Simulation summary

With DFT-PBEsol, we obtain for B5N4As in I-4 (remark: doubtful) a mean electron effective mass of 0.34 m_e. With mBEEF, we obtain for Mo2CuRh in Pmm2 a density of states within about 0.2 eV of the Fermi level of 0.679 states/eV per atom and a mean Fermi velocity of 4.091 10⁵ m/s. Calculations on Sn2GeSe3 in P3m1 (-1.6% biaxial strain in the (11-20) plane) with DFT-PBEsol yield an energy relative to the unstrained cell of 4.196 meV/atom and a mean in-plane stress, positive in tension of -1.844 GPa. With DFT-r2SCAN, we obtain for HgSnBiP in I212121 (on the lattice of HgSnBiAs) (remark: doubtful: the average over energy may be far from the value at the Fermi level itself, and can even change the other way) a density of states within about 0.2 eV of the Fermi level of 0.137 states/eV per atom. With DFT-HSE06, we obtain for Sc6Ni2PdZn3 in Cmmm a density of states within about 0.4 eV of the Fermi level of 0.503 states/eV per atom and an energy of mixing from Sc2NiZn and Sc2PdZn in the P4/mmm structure of 7.068 meV/atom. Calculations on SrRuCdH6 in R3m with DFT-HSE06 (remark: without LO-TO splitting) yield a highest zone-center phonon frequency of 1885 cm-1. With HSE06+BSE, we obtain for vacancy-ordered double perovskite Rb2SnCl6 a binding energy of the lowest direct exciton of 1.319 eV and an energy of the lowest bright exciton of 3.191 eV. Calculations on Pb3P4 in P-43m with PET-OMat-S (machine-learned potential) (remark: without LO-TO splitting) yield a highest zone-center phonon frequency of 275 cm-1. With DFT-PBEsol, we obtain for Tl6Si5 in R-3c (remark: without LO-TO splitting) a highest zone-center phonon frequency of 409 cm-1. Calculations on Au2HgSiS3Te in Cm (+0.75% biaxial strain in the (001) plane) with DFT-r2SCAN yield an energy relative to the unstrained cell of 0.283 meV/atom and a mean in-plane stress, positive in tension of 0.235 GPa. Calculations on CsCuSi2 in P42/mmc with DFT-HSE06 yield a formation energy of 0.5 eV/atom. With DFT-r2SCAN, we obtain for HfPb2 in P4/nmm a density of states within about 0.2 eV of the Fermi level of 0.651 states/eV per atom. With DFT-r2SCAN, we obtain for Cd3ZnTe4 in R3m (remark: without LO-TO splitting) a highest zone-center phonon frequency of 181 cm-1. Calculations on NbO2F in Cc with rVV10 yield a volume of 15 Å³/atom. Calculations on Na2RbPS4 in I-42m with r²SCAN+SOC yield a volume of 26 Å³/atom. With DFT-HSE06, we obtain for L21 MnPd2In (+1.5% biaxial strain in the (001) plane) a net magnetic moment of 1.2 μB/atom. Calculations on Ag2In in R3m with BEEF-vdW yield a resistivity times mean free path, ρλ (along c) of 10.34 10⁻¹⁶ Ω m². With DFT-HSE06, we obtain for MgRhZn in Amm2 a formation energy of -0.5 eV/atom. Calculations on Cd2B in P-3m1 with PBEsol+D3 yield a density of states within about 0.2 eV of the Fermi level of 0.318 states/eV per atom. Calculations on CoBi2O6 in P-31m (+1.6% uniaxial strain along [0001]) with DFT-HSE06 (remark: doubtful) yield a calculated band gap of 1.1 eV. Calculations on Ga2AlPSb2 in P3m1 with optB88-vdW yield a density of states within about 0.2 eV of the Fermi level of 0.055 states/eV per atom. With DFT-PBEsol, we obtain for InAl3P2As2 in P-4m2 (+1% uniaxial strain along [110]) a volume of 23 Å³/atom. With AM05, we obtain for Sc3GaO in Pm-3m a volume of 16 Å³/atom. With DFT-PBEsol, we obtain for Ni2Co3Pd in P-6m2 (-1.5% biaxial strain in the (11-20) plane) a volume of 11 Å³/atom. With r²SCAN+rVV10, we obtain for Co3Al2B2 in Cmmm (remark: doubtful: it includes the strain energy of another functional's geometry) a formation energy of -0.3 eV/atom. With DFT-PBEsol, we obtain for Fe6ZnSi in P4/mmm a lowest optical phonon at the zone centre (negative if imaginary) of 92.83 cm⁻¹. Calculations on K2Pt in Fm-3m with DFT-PBEsol (remark: doubtful: two programs disagree under PBEsol) yield a volume of 34 Å³/atom. Calculations on AlAu2Cu9 in P-3m1 with r²SCAN+SOC yield a volume of 13 Å³/atom. Calculations on MgZn2O3 in Immm with DFT-PBEsol yield an energy relative to the Imm2 structure of 23.87 meV/atom. Calculations on BaCd3S4 in P4/mmm (at 2 GPa) with BEEF-vdW yield a volume of 24 Å³/atom. With PET-OMAD-S (machine-learned potential), we obtain for MoNi5 in Cmmm (at 4 GPa) (remark: without LO-TO splitting) a highest zone-center phonon frequency of 285 cm-1. Calculations on CoPt3 in R-3m with DFT (LDA) yield a density of states within about 0.2 eV of the Fermi level of 1.218 states/eV per atom, a mean Fermi velocity of 3.947 10⁵ m/s, a spin polarisation near the Fermi level of -21.16 % and a largest spin moment on one atom of 1.892 μB. Experiment gives CoPt3 (Cu3Au type, Pm-3m) an ordered moment of 1.64 μB (for Co, atomically ordered).